DFT results

SnGeSiN4 [P21/m], (010) surface, 7.8 Å film by PBE -> conduction band minimum below the vacuum level 5.39 eV
WZ AlAs, (11-20) surface, 4.0 Å thin film by PBE0@PBE -> conduction band minimum below the vacuum level 3.10 eV [experiment: AlAs (zincblende, F-43m): electron affinity = 3.5 eV (298 K)]
In2Ga2AlAs5 [R3m, No. 160], (11-20) surface, 4.2 Å thin film by LDA -> conduction band minimum below the vacuum level 3.81 eV
ZrPtGe [F-43m, No. 216], (110) surface, 8.7 Å thin film by PBEsol -> conduction band minimum below the vacuum level 3.94 eV
In3AlGa2N6 [P31m, No. 157], (10-10) surface, 10.1 Å thin film by HSE06@PBE -> conduction band minimum below the vacuum level 4.40 eV
MgZn4S5, (11-20) film, about 8 Å thick (on the ordered crystal's own axes), with Te for the outermost S by HSE06@PBE -> conduction band minimum below the vacuum level 3.05 eV
InN [F-43m], (110) surface, 10.6 Å film by r²SCAN+D3(BJ) -> conduction band minimum below the vacuum level 4.78 eV [experiment: InN (P63mc): electron affinity = 5.8 eV]
zinc-blende InAs [F-43m], (110) surface, 6.6 Å film by RPBE -> conduction band minimum below the vacuum level 4.21 eV [experiment: electron affinity = 4.9 eV (single crystal, (110) face, photoelectric threshold minus gap)]
GeSe, nanosheet by HSE06@PBE -> conduction band minimum below the vacuum level 3.20 eV
HfZrSe6 [Pm, No. 6], nanosheet, 1L by PBE (remark: doubtful) -> conduction band minimum below the vacuum level 5.14 eV
HfSiO4 [Cmmm, No. 65], (010) surface, 13.0 Å thin film by HSE06@PBE -> conduction band minimum below the vacuum level 5.04 eV
GaAlN2 [P3m1, No. 156], (11-20) surface, 6.3 Å thin film by PBE0@PBE -> conduction band minimum below the vacuum level 2.98 eV